DFT results

Task: estimate the r²SCAN result for tetragonal ordered Cd$_{0.8}$Hg$_{0.2}$Se in I-4m2 (+1% biaxial strain in the (100) plane).
Answer: c-axis length 30.94 Å, mass density 5.911 g/cm3, average distance from each atom to its closest neighbor 2.668 Å, minimum first-shell distance around Cd 2.663 Å, longest Cd bond length in the first coordination shell 2.672 Å and strain component in the direction normal to (100) -0.997 %